Calculated properties

Li2NbO3(0 1 0) surface (space group C2/m), 4.4 Å thin film by r²SCAN+D3(BJ)-ATM → specific surface energy 2.1 J/m2
Nb3V(1 1 0) surface (space group Fm-3m), 9.1 Å thin film by PBEsol → specific surface energy 2.3 J/m2
ordered Ta0.25Nb0.75Ru(1 1 0) surface (space group P4/mmm), 8.6 Å thin film by PET-OMAD-S (machine-learned potential) → specific surface energy 2.3 J/m2
Li2NbVSe4(11-20) surface (space group P-6m2), 3.4 Å thin film by PBEsol+SOC → specific surface energy 1.0 J/m2